First-principles data

With LDA (VWN), we obtain for Nb3W2Mo (space group P2/m) (under uniaxial strain of +2.25% in the [001] direction) a calculated bandgap energy of 0.00 eV.